Calculated properties

| compound | space group | theory | enthalpy of mixing ΔH_mix from the R3 end members Ru₄GeSn₃ and Os₄GeSn₃ [meV per atom] |
|---|---|---|---|
| RuOs3GeSn3 | P1 | PBEsol | -5.903 |